Simulation summary

| crystal | system | method | remark | defect segregation energy, E_seg, from the TiSi₂ bulk to the boundary (negative for attraction) [eV] |
|---|---|---|---|---|
| diffusion of the interstitial N along the coherent interface of C54 TiSi2(001) with O-terminated α-quartz SiO2(0001) | SiO₂ strained -2.9% and -3.4% to fit a 1:1 ratio of surface cells at 0.1° rotation, in the setting with a shortest and c longest | RPBE | the same calculation in r2SCAN missed its lab check; an idealized interface | -2.26 |
| diffusion of the pair of substitutional Mg and a vacancy on Si sites along the (131) twin boundary in C54 TiSi2 | a, b, c in order of increasing length | r²SCAN | not checked against measurements | -1.77 |
| diffusion of the Ti self-interstitial along the coincidence interface of C54 TiSi2(001) with N-terminated wurtzite AlN(000-1) | AlN strained 2.5% and 1.9% to fit a 4:9 ratio of surface cells at 0.1° rotation, in the setting with a shortest and c longest | r²SCAN | this method missed its lab check; an idealized interface; the defect's lowest form includes an antisite, and might come apart | -3.16 |